Crystal & Symmetry & System & Theory & Result \\
\hline
Ga$_{2}$Sb$_{2}$C$_{4}$N$_{2}$H$_{16}$S$_{7}$ & C2/c, #15 & - & the Bethe-Salpeter equation (on r²SCAN's bands) & lowest singlet exciton binding energy from the Bethe–Salpeter equation 0.649 eV; singlet–triplet exchange splitting of the lowest exciton 329.1 meV; f$_{osc}$ (first bright exciton, optimal polarization) 0.6 per nm³; total oscillator strength f$_{tot}$ of the first bright exciton 0.19 per nm³; energy of the first non-dark singlet exciton relative to the lowest singlet 0.000 meV; energy offset ΔE of the lowest optically bright exciton from the lowest singlet state 0.000 meV \\
(CH$_{3}$NH$_{3}$)$_{2}$HgI$_{4}$ & Cmce, #64 & - & the Bethe-Salpeter equation (on r²SCAN's bands) & lowest singlet exciton binding energy from the Bethe–Salpeter equation 0.517 eV; energy offset ΔE of the lowest optically bright exciton from the lowest singlet state 494 meV; energy of the first non-dark singlet exciton relative to the lowest singlet 494 meV; singlet–triplet exchange splitting of the lowest exciton 218.0 meV \\
NbO(AsO4) & P4/n & - & the Bethe-Salpeter equation (on r²SCAN's bands) & lowest singlet exciton binding energy from the Bethe–Salpeter equation 1.127 eV; singlet–triplet exchange splitting of the lowest exciton 84.5 meV; energy of the first non-dark singlet exciton relative to the lowest singlet 0.000 meV \\
KYP4O12 & C2/c & - & the Bethe-Salpeter equation (on r²SCAN's bands) & lowest singlet exciton binding energy from the Bethe–Salpeter equation 1.167 eV; singlet–triplet exchange splitting of the lowest exciton 40.6 meV; f$_{osc}$ (first bright exciton, optimal polarization) 0.48 per nm³; total oscillator strength f$_{tot}$ of the first bright exciton 0.16 per nm³; energy of the first non-dark singlet exciton relative to the lowest singlet 100 meV; energy offset ΔE of the lowest optically bright exciton from the lowest singlet state 392 meV \\
SnH$_{4}$ & C2/c, #15 & - & the Bethe-Salpeter equation (on r²SCAN's bands) & lowest singlet exciton binding energy from the Bethe–Salpeter equation 1.152 eV; singlet–triplet exchange splitting of the lowest exciton 1049.1 meV; f$_{osc}$ (first bright exciton, optimal polarization) 12.6 per nm³; total oscillator strength f$_{tot}$ of the first bright exciton 4.21 per nm³; energy of the first non-dark singlet exciton relative to the lowest singlet 5 meV; energy offset ΔE of the lowest optically bright exciton from the lowest singlet state 5 meV \\
ZrGe$_{2}$O$_{6}$ & P$\bar{3}$1m, #162 & - & the Bethe-Salpeter equation (on r²SCAN's bands) & lowest singlet exciton binding energy from the Bethe–Salpeter equation 0.781 eV; singlet–triplet exchange splitting of the lowest exciton 12.2 meV; f$_{osc}$ (first bright exciton, optimal polarization) 0.4 per nm³; total oscillator strength f$_{tot}$ of the first bright exciton 0.28 per nm³; energy of the first non-dark singlet exciton relative to the lowest singlet 56 meV; energy offset ΔE of the lowest optically bright exciton from the lowest singlet state 56 meV \\
PdSeO$_{4}$ & C2/c, #15 & - & the Bethe-Salpeter equation (on r²SCAN's bands) & lowest singlet exciton binding energy from the Bethe–Salpeter equation 1.865 eV; singlet–triplet exchange splitting of the lowest exciton 707.4 meV; f$_{osc}$ (first bright exciton, optimal polarization) 0.5 per nm³; total oscillator strength f$_{tot}$ of the first bright exciton 0.16 per nm³; energy of the first non-dark singlet exciton relative to the lowest singlet 1258 meV; energy offset ΔE of the lowest optically bright exciton from the lowest singlet state 1279 meV \\
AuSeO$_{3}$ & P$\bar{1}$, #2 & - & the Bethe-Salpeter equation (on r²SCAN's bands) & lowest singlet exciton binding energy from the Bethe–Salpeter equation 0.750 eV; singlet–triplet exchange splitting of the lowest exciton 272.2 meV; f$_{osc}$ (first bright exciton, optimal polarization) 0.4 per nm³; total oscillator strength f$_{tot}$ of the first bright exciton 0.13 per nm³; energy of the first non-dark singlet exciton relative to the lowest singlet 159 meV; energy offset ΔE of the lowest optically bright exciton from the lowest singlet state 291 meV \\
Ca$_{3}$Ga$_{2}$O$_{6}$ & R$\bar{3}$m, #166 & gap: G0W0 & the Bethe-Salpeter equation (on r²SCAN's bands) & lowest singlet exciton binding energy from the Bethe–Salpeter equation 0.532 eV; energy offset ΔE of the lowest optically bright exciton from the lowest singlet state 90 meV; energy of the first non-dark singlet exciton relative to the lowest singlet 90 meV; total oscillator strength f$_{tot}$ of the first bright exciton 0.57 per nm³; f$_{osc}$ (first bright exciton, optimal polarization) 0.9 per nm³; singlet–triplet exchange splitting of the lowest exciton 60.1 meV \\
Sc$_{2}$Ti$_{2}$O$_{7}$ & C2/m, #12 & - & the Bethe-Salpeter equation (on r²SCAN's bands) & lowest singlet exciton binding energy from the Bethe–Salpeter equation 1.373 eV; singlet–triplet exchange splitting of the lowest exciton 178.8 meV; energy of the first non-dark singlet exciton relative to the lowest singlet 0.000 meV \\
anatase-type ZrO$_{2}$ & - & gap: G0W0 & the Bethe-Salpeter equation (on r²SCAN's bands) & lowest singlet exciton binding energy from the Bethe–Salpeter equation 0.552 eV; energy offset ΔE of the lowest optically bright exciton from the lowest singlet state 0.000 meV; energy of the first non-dark singlet exciton relative to the lowest singlet 0.000 meV; total oscillator strength f$_{tot}$ of the first bright exciton 5.27 per nm³; f$_{osc}$ (first bright exciton, optimal polarization) 7.9 per nm³; singlet–triplet exchange splitting of the lowest exciton 60.1 meV \\
Li$_{6}$Si$_{2}$O$_{7}$ & P$\bar{4}$2$_{1}$m, #113 & - & the Bethe-Salpeter equation (on r²SCAN's bands) & lowest singlet exciton binding energy from the Bethe–Salpeter equation 1.370 eV; singlet–triplet exchange splitting of the lowest exciton 195.6 meV; f$_{osc}$ (first bright exciton, optimal polarization) 0.196 per nm³; total oscillator strength f$_{tot}$ of the first bright exciton 0.13 per nm³; energy of the first non-dark singlet exciton relative to the lowest singlet 94 meV; energy offset ΔE of the lowest optically bright exciton from the lowest singlet state 249 meV \\
Ba2Mg3H10 & C2/m & - & the Bethe-Salpeter equation (on r²SCAN's bands) & lowest singlet exciton binding energy from the Bethe–Salpeter equation 0.554 eV; singlet–triplet exchange splitting of the lowest exciton 178.0 meV; f$_{osc}$ (first bright exciton, optimal polarization) 2.3 per nm³; total oscillator strength f$_{tot}$ of the first bright exciton 0.78 per nm³; energy of the first non-dark singlet exciton relative to the lowest singlet 0.000 meV; energy offset ΔE of the lowest optically bright exciton from the lowest singlet state 0.000 meV \\
Sc$_{2}$(SO$_{4}$)$_{2}$(SeO$_{4}$) & Pc, #7 & - & the Bethe-Salpeter equation (on r²SCAN's bands) & lowest singlet exciton binding energy from the Bethe–Salpeter equation 1.655 eV; singlet–triplet exchange splitting of the lowest exciton 313.8 meV; energy of the first non-dark singlet exciton relative to the lowest singlet 41 meV \\
Sr$_{2}$Al$_{2}$O$_{5}$ & Ima2, #46 & - & the Bethe-Salpeter equation (on r²SCAN's bands) & lowest singlet exciton binding energy from the Bethe–Salpeter equation 0.440 eV; energy of the first non-dark singlet exciton relative to the lowest singlet 419 meV; energy offset ΔE of the lowest optically bright exciton from the lowest singlet state 419 meV \\
lithium niobate-type MgTiO$_{3}$ & - & gap: G0W0 & the Bethe-Salpeter equation (on r²SCAN's bands) & lowest singlet exciton binding energy from the Bethe–Salpeter equation 1.077 eV; energy difference ΔE between the lowest bright exciton and the lowest singlet state 78 meV; energy of the first non-dark singlet exciton relative to the lowest singlet 46 meV; total oscillator strength f$_{tot}$ of the first bright exciton 0.203 per nm³; f$_{osc}$ (first bright exciton, optimal polarization) 0.3 per nm³; singlet–triplet exchange splitting of the lowest exciton 239.2 meV \\
RbOH·H2O & Cmc21 & - & the Bethe-Salpeter equation (on r²SCAN's bands) & lowest singlet exciton binding energy from the Bethe–Salpeter equation 1.270 eV; singlet–triplet exchange splitting of the lowest exciton 329.1 meV; f$_{osc}$ (first bright exciton, optimal polarization) 6.5 per nm³; total oscillator strength f$_{tot}$ of the first bright exciton 2.18 per nm³; energy of the first non-dark singlet exciton relative to the lowest singlet 0.000 meV; energy offset ΔE of the lowest optically bright exciton from the lowest singlet state 225 meV \\
wolframite InNbO$_{4}$ & - & - & the Bethe-Salpeter equation (on r²SCAN's bands) & lowest singlet exciton binding energy from the Bethe–Salpeter equation 0.748 eV; singlet–triplet exchange splitting of the lowest exciton 103.6 meV; f$_{osc}$ (first bright exciton, optimal polarization) 2.2 per nm³; total oscillator strength f$_{tot}$ of the first bright exciton 0.75 per nm³; energy of the first non-dark singlet exciton relative to the lowest singlet 104 meV; energy offset ΔE of the lowest optically bright exciton from the lowest singlet state 104 meV \\
alpha-MgSO$_{4}$ & - & - & the Bethe-Salpeter equation (on r²SCAN's bands) & lowest singlet exciton binding energy from the Bethe–Salpeter equation 1.169 eV; singlet–triplet exchange splitting of the lowest exciton 505.9 meV; energy of the first non-dark singlet exciton relative to the lowest singlet 685 meV \\